First-principles data

## Fm-3m TbAs(100) on P42/m PdS(001)
r2SCAN+rVV10 results
d_min (film–substrate): 2.53 Å
interfacial dipole energy: -1.33 eV

## WN (0001)/AlGa₃N₄ (010) [wurtzite (11-20)]
r2SCAN+rVV10 results
d_min (film–substrate): 1.83 Å
interfacial dipole energy: 1.95 eV

## Ni (100)/Cu₂ZnGeS₄ (001)
r2SCAN+rVV10 results
d_min (film–substrate): 2.15 Å
interfacial dipole energy: 0.425 eV

## TaSi₂ (0001)/CaZrO₃ (010), fit 2
r2SCAN+rVV10 results
d_min (film–substrate): 1.73 Å
interfacial dipole energy: 1.05 eV